Computed values

- NaLiH6Si4O12 in Cc: MACE-MPA-0 (machine-learned potential) transverse wave speed cT in a polycrystalline solid 3.612 km/s, Debye temperature derived from elastic moduli 535.1 K
- BeGaSiN3 in Cc: GGA-PBEsol transverse wave speed cT in a polycrystalline solid 5.708 km/s, Debye temperature derived from elastic moduli 894.9 K
- Ti8Ta4CoNi3 in I4/mmm: MACE-MPA-0 (machine-learned potential) transverse wave speed cT in a polycrystalline solid 1.997 km/s, Debye temperature derived from elastic moduli 269.7 K
- Be2Si2AsP3 in Pm: SevenNet-0 (machine-learned potential) transverse wave speed cT in a polycrystalline solid 2.843 km/s, Debye temperature derived from elastic moduli 369.2 K
- Hg2Zn3CdS2Se4 in P1: PET-OMat-S+D3(BJ) (machine-learned potential) transverse wave speed cT in a polycrystalline solid 1.806 km/s, Debye temperature derived from elastic moduli 207.9 K
- TaVGe in P-62m: r²SCAN transverse wave speed cT in a polycrystalline solid 3.121 km/s, Debye temperature derived from elastic moduli 415.9 K
- Pd5Ag2Au in Cmmm: r²SCAN transverse wave speed cT in a polycrystalline solid 1.833 km/s, Debye temperature derived from elastic moduli 245.7 K
- NaLiB12C2 in Pm: r²SCAN transverse wave speed cT in a polycrystalline solid 8.784 km/s, Debye temperature derived from elastic moduli 1452 K
- Y8Cu5AuZn2 in I4/mmm: MACE-MPA-0 (machine-learned potential) transverse wave speed cT in a polycrystalline solid 2.321 km/s, Debye temperature derived from elastic moduli 274.8 K
- HfSiGe5C7 in Cm: PET-OMAD-S (machine-learned potential) transverse wave speed cT in a polycrystalline solid 3.969 km/s, Debye temperature derived from elastic moduli 570.2 K
- TaRhCu2Ni2 in Imm2: r²SCAN transverse wave speed cT in a polycrystalline solid 2.966 km/s, Debye temperature derived from elastic moduli 428.4 K
- Fe4PtPd2Ni3 in P4mm: GGA-PBEsol transverse wave speed cT in a polycrystalline solid 2.896 km/s, Debye temperature derived from elastic moduli 418.9 K
- Zr6AlGaP in P-6: PET-OMat-S (machine-learned potential) transverse wave speed cT in a polycrystalline solid 2.989 km/s, Debye temperature derived from elastic moduli 364.5 K
- Ba4SO3 in Cmce: SevenNet-l3i5 (machine-learned potential) transverse wave speed cT in a polycrystalline solid 1.989 km/s, Debye temperature derived from elastic moduli 227.5 K
- La2Au4Zn2AlGa in C222: MACE-MPA-0 (machine-learned potential) transverse wave speed cT in a polycrystalline solid 1.192 km/s, Debye temperature derived from elastic moduli 145.0 K
- MgPtZn in F-43m: GGA-PBEsol (remark: doubtful) transverse wave speed cT in a polycrystalline solid 1.550 km/s, Debye temperature derived from elastic moduli 198.3 K